First-principles data

According to DFT-HSE06, a Sc atom occupying a Hf lattice site next to interstitial H (Sc_Hf–H_i) in monoclinic hafnium oxide [P2_1/c, No. 14] (charge -1, spin 1/2, about C1 symmetry, nucleus: Hf with 7 O at 2.04 to 2.26 Å, 5.79 Å from the atom with the most spin) (remark: hardly checked against measurements for such a metal; this charge is never the stable one; the orbital term is left out, and may be large; the isotropic part lacks core polarization) has a hafnium-177 hyperfine interaction tensor eigenvalue closest to zero of 21.2 MHz, an intermediate-magnitude principal value of the ¹⁷⁷Hf hyperfine tensor of 22.3 MHz and a hafnium-177 hyperfine interaction tensor eigenvalue farthest from zero of 22.9 MHz.